hydroxylated monoclinic HfO2(001), with 7.6 bridging OH per nm², surface O atom (bonded to H and Hf, and to Zr of the adsorbate; 0.4 Å above the adsorbate-free surface's top heavy atom) beside reacted Zr(NMe2)4 (turned into C8H26N4Zr (with H2 from the slab, on O)), coverage 0.95 per nm² by r2SCAN ΔSCF on r2SCAN+rVV10 geometries (remark: its lab check passed, but had no case like this; other products may be lower) → O 1s BE (vs. E_vac of the adsorbate-free surface, one-point calibration to experiment) 536.72 eV, O 1s binding energy shift relative to the substrate peak 1.42 eV, O 1s CLS in the initial-state approximation, relative to the substrate peak 0.67 eV, final-state term of ΔEB(O 1s) relative to the substrate peak 0.75 eV